[ωB97M-V//r²SCAN+rVV10] a-SiO2 with 4.1 OH/nm², reaction O-H* + (O)2Zr(C5H5)(NMe2)* → (O)3Zr(C5H5)* + HNMe2 (later ligand exchange; following O-H* + ZrCp(NMe2)3 → O-Zr(C5H5)(NMe2)2* + HNMe2 and then O-H* + O-Zr(C5H5)(NMe2)2* → (O)2Zr(C5H5)(NMe2)* + HNMe2; the grafted Zr is bonded to two O of the surface), 1.45 nm² cell (remark: not checked against measurements; may be largely strain; one patch of a glass that a learned potential made): ΔE to the non-interacting products (reaction energy) = 0.16 eV, reaction energy with products still adsorbed = -0.45 eV, ΔE_des of the gaseous product = 0.61 eV
[PBE0-D3(BJ)/SMD//B3LYP-D4 with 12 explicit outer waters] the aqueous equilibrium [Zn(C6H6O7)(H2O)3] ⇌ [Zn(C6H5O7)(H2O)3]⁻ + H⁺, ligand, in any protonation state: citrate (remark: the same calculation in ωB97M-V/SMD missed its lab check; the method's mean absolute error on like measurements is 2.2 log units): pK_a at 25 °C = 0.9
[PBEsol on HSE06 geometries] bixbyite In2O3 (Ia-3), Ti on In's site next to a vacancy of In, charge -1, spin 1/2, on the In site with 6 O at a mean 2.18 Å and the In site with 6 O at a mean 2.19 Å, about C1 symmetry, nucleus: In with 6 O at 2.16 to 2.20 Å, 2.2 Å from the atom with the most spin (remark: this charge is never the stable one; the isotropic part lacks core polarization): A_iso(¹¹⁵In) = -147 MHz, b(¹¹⁵In) (A∥ = a + 2b) = -0.83 MHz
[RPBE//rev-vdW-DF2] bond scission of adsorbed CHOH that gives COH* and H* on ruthenium (10-11) (remark: not checked against measurements): reaction energy at infinite separation of the adsorbed species = -1.08 eV
[r²SCAN+rVV10] a-Al2O3 (7.2 OH/nm²), reaction OH* + PhCOOH → C7H5O2* + H2O (PhCOOH = benzoic acid), 1.11 nm² cell (remark: one patch of a glass that a learned potential made; other bonds change too; the slab has a lower form): Al–O bond length of the newly formed bond in the product = 1.79 angstrom
[r²SCAN+rVV10//rev-vdW-DF2] the reaction CHCHC* → CCHC* + H* on Ir(211) (remark: not checked against measurements): reaction energy at infinite separation of the adsorbed species = 0.25 eV
[rev-vdW-DF2] antiparallel bilayer of ZrSe2 on GaSe sliding from AbbA BaC to AbbA CbA stacking, sites lettered from the bottom, anions in capitals, strained to a common lattice (remark: not checked against measurements): unit cell length a = 3.776 angstrom, shift in the vacuum electrostatic potential step, Δ(V_above − V_below) = -56.6 mV, out-of-plane 2D switchable polarisation (magnitude of ΔPz/2) = 0.251 pC/m
[detailed balance with unit sticking on r²SCAN+rVV10//rev-vdW-DF2] CH2CCHC(CH2)OH on the silicon-terminated PtSi(011) surface, Miller index referred to axes b < a < c (remark: the same calculation in rev-vdW-DF2 missed its lab check on binding energies): log10 of the thermal desorption rate constant k_des in s⁻¹ at 200 °C = -17.3, log10 of the thermal desorption rate constant k_des in s⁻¹ at 300 °C = -11.1, log10 of the thermal desorption rate constant k_des in s⁻¹ at 400 °C = -6.7